First-principles data

amorphous In-Zn oxide (In:Zn = 1:5), O atom (neighbours Zn at 1.87 Å (which has 3 O), Zn at 1.95 Å (3 O), Zn at 1.98 Å (4 O); 3.16 Å from the defect) at an O vacancy with one H 2.0 Å away (charge 0; as H on metal; the missing O was bonded to 4 Zn; the metals nearest to the vacant site are Zn at 1.9 Å, Zn at 1.9 Å, Zn at 2.3 Å, Zn at 2.4 Å and Zn at 3.4 Å) by HSE06 on r²SCAN geometries (remark: not checked against measurements; a learned potential made the glass; it may ionize in a larger cell; this form is never the stable one in HSE06) → ¹⁷O Fermi contact term -72.3 MHz, smallest-magnitude ¹⁷O A-tensor principal component -60.1 MHz, principal ¹⁷O hyperfine coupling constant of intermediate magnitude -61.2 MHz, largest-magnitude ¹⁷O A-tensor principal component -95.5 MHz